Calculated properties

We ran DFT-LDA on tetragonal Ag$_4$AsI (space group I4/mmm) and found that its lowest optical phonon frequency at Γ (imaginary shown as negative) is -45.90 cm^-1.
When cubic GdEuB$_{12}$ (space group Fm$\bar{3}$m) is calculated with PBE+U, the magnetic moment is 0.02 Bohr magnetons per atom.
When hexagonal MnMoCS (space group P$\bar{6}$m2) is calculated with DFT (PBE), the E$_{form}$ is -0.16 eV/atom.
We ran r2SCAN meta-GGA on hexagonal AuI (space group P6$_3$mc) and found that its E$_{form}$ is -0.03 eV/atom. Measurements on AuI (P42/ncm) find a formation enthalpy of 0.2 kcal/mol (298 K).